Computed values

Within PBE, ferroelectric lithium metaniobate (R3c, rhombohedral) (initial symmetry R3c) is found to have a relative energy vs. the R-3c polymorph of -29.83 meV atom⁻¹.